Al1 C1 Sc2 Sn1 [P4/mmm]; LAK; volume 17 Å³ per atom
La1 Li1 S1 Sr1 Te2 [Cmcm]; DFT (r2SCAN); density 4.864 g/cm³; mean distance to the nearest neighbour 2.792 Å; lattice constant a 4.479 Å; lattice constant b 14.45 Å; lattice constant c 10.99 Å; mean distance from the Li site to its 4 nearest neighbours 2.663 Å
Ca2 H2 O3 [P-3m1], +1.6% axial strain in the [11-20] direction; rev-vdW-DF2 (remark: doubtful); hole mass (harmonic mean over directions) 1.472 m_e
Mo2 S1 Se3 [P1]; PET-OMat-S (machine-learned potential) (remark: doubtful: it includes the strain energy of another functional's geometry); formation energy -0.6 eV per atom